DFT results

crystal	space group	method	remark	ΔE_mix vs. Cm Mo3S5Te and Cm Re3S5Te [meV per atom]
Mo2ReS5Te	#8	rev-vdW-DF2	doubtful: the cell and its end members may not have kept one structure	4.232